DFT results

* (212) ZrZnGa2 surface (space group P4/mmm): DFT (r2SCAN) specific surface energy 1.47 J/m^2
* Pt7Sn8TcS8 (space group P1): r2SCANh calculated E_gap 0.97 eV
* BaMnAsF (space group P4/nmm): r2SCAN+rVV10 shear modulus 34 GPa, elastic modulus (E) 84 GPa
* Cd2Ge2AsP3 (space group C2), (40-1) surface: r2SCAN+rVV10 specific surface energy 0.86 J/m^2
* CdI2-type SiS2 (space group P-3m1), Sb_Si center: the study of a defect (r2SCAN+rVV10, against HSE06's band edges, with one trapped carrier's self-interaction removed) E_form (mid-gap Fermi level, growth conditions favoring the defect) 0.79 eV
* Ag2Al2TeS3 (space group C2): DFT (r2SCAN) magnetization M 0.00 Bohr magnetons per atom
* (100) Sr16Ge15NbO48 surface (space group Fm-3m): DFT (r2SCAN) specific surface energy 1.20 J/m^2
* ScSn6Te8 (space group R-3): r2SCAN+rVV10 magnetization M 0.00 Bohr magnetons per atom
* LaNiI (space group P6_3/mmc): r2SCAN+rVV10 (remark: the magnetic order is undecided) largest site-resolved magnetic moment 0.05 μ_B, saturation magnetic polarisation Js 0.02 T, Fermi-level spin polarization magnitude 10 %, energy change from FM to the most stable non-FM ordering 1 meV per magnetic atom
* (101) Pr2NiGa12 surface (space group P4/nbm), non-spin-polarized: DFT (r2SCAN) work function φ 4.19 eV
* PdGe2Si21O48 (space group C2): DFT (r2SCAN) crystal density 2.88 g/cm³, signed distance to the hull of all other phases (positive above) 64 meV per atom, energy of cohesion 6.17 eV per atom
* CaSn3S4 (space group Cm): r2SCAN+rVV10 shear modulus 20 GPa, elastic modulus (E) 52 GPa
* K3SmCl6 (space group R3): r2SCAN+rVV10 formation energy per atom -2.46 eV per atom
* orthorhombic PdSi: DFT-LDA formation energy per atom -0.64 eV per atom; vs observed: formation enthalpy = -57.8 kJ/mol
* Ca6Cu2Sn7 (space group C2/m): DFT (r2SCAN) bulk modulus 49 GPa
* (0001) PdTl2As surface (space group R3m): DFT (r2SCAN) (remark: on the first side of (0001), O next to Tl, H to As) kinetic barrier to dissociation of surface-bound H2O with the r2SCAN meta-GGA 1.21 eV, dissociative adsorption barrier of gas-phase H2O (r2SCAN) 1.09 eV, r2SCAN final-state (FS) energy of H2O split into neighbouring adsorbates 0.83 eV, energy of the H2O dissociation transition state with the r2SCAN functional 1.092 eV
* MnCoAl5 (space group P4/mmm), (100) surface: DFT (r2SCAN) specific surface energy 1.54 J/m^2
* Ti3Tc (space group Immm): DFT (r2SCAN) formation energy per atom -0.32 eV per atom
* Y3Ni4P4 (space group Immm): DFT (r2SCAN) formation energy per atom -1.12 eV per atom
* scheelite-type SrMoO4 (space group I4_1/a): r2SCAN+rVV10, averaged at 300 K avg. mh* 3.43 m_0
* Sc2Ti2N3 (space group C2/m): DFT (r2SCAN) bulk modulus 190 GPa
* Y2O2Se (space group P-3m1), (01-11) surface: DFT (r2SCAN) specific surface energy 0.70 J/m^2
* β-V2N, dilute Cr solute: DFT (r2SCAN) Cr solution enthalpy 0.60 eV, enthalpy of solution of Cr at saturation 0.60 eV, Cr solute misfit volume ΔV -0.4 Å³
* CdInAsS (space group R3m): DFT (r2SCAN) bulk modulus 58 GPa
* Sr3MgAu3 (space group C2/m), (201) surface: DFT (r2SCAN) specific surface energy 0.63 J/m^2
* Co2FeO4 (space group Imma): r2SCAN+U cell volume per atom 10.1 Å³ per atom
* FeBe3Cd4Sn8P16 (space group I-4): hybrid DFT (HSE06) calculated E_gap 1.65 eV
* CaCd2Sb2 (space group P-3m1): hybrid DFT (HSE06) calculated E_gap 0.81 eV
* monoclinic Ba2TiO4: hybrid DFT (HSE06) calculated smallest direct band-gap energy Eg,dir 5.87 eV, calculated Eg (with SOC) 5.73 eV
* Cu2IrO5 (space group C2/c), V_O^0 center, O-rich conditions: DFT (r2SCAN) formation energy 1.86 eV
* SrGeTeO6 (space group P312): hybrid DFT (HSE06) calculated E_gap 5.19 eV
* (110) Sc2WO6 surface (space group P4_2/mnm): DFT (r2SCAN) valence band maximum below the vacuum level 7.37 eV